A Ga dangling bond (backed by three N) with Si in place of the Ga (charge 0; 0.7 Å into the GaN from the interface at the Ga face (0001) of GaN; nearest its centre are Si at 0.0 Å, N at 1.9 Å and N at 1.9 Å) in a stack of Al2SiO5 on (0001)-oriented GaN was studied in PBEsol on HSE06 geometries (remark: atoms' shifts narrowly missed their lab check; one small model of the interface), where its initial-state ΔBE(N 1s) due to the defect (single atom, lower ΔBE of 2 site types 1.9 Å from defect center) equals 0.09 eV, its defect-induced N 1s core-level binding energy shift (initial-state approximation, mean of 2 atoms at 1.9 Å from the defect centre, higher-valued of 2 groups there) equals 0.30 eV, its initial-state ΔBE(Ga 2p) due to the defect (single atom, lower ΔBE of 2 site types 3.1 Å from defect center) equals 0.11 eV, its initial-state Ga 2p core-level shift (CLS) in binding energy due to the defect for a single atom at 3.1 Å from its centre (higher in value of 2 inequivalent sites there) equals 0.17 eV, its defect-induced initial-state O 1s core-level shift for one atom 3.1 Å from the defect center equals -0.01 eV and its defect-induced Ga 2p core-level binding energy shift (initial-state approximation, mean of 3 atoms at 3.2 Å from the defect centre) equals 0.16 eV.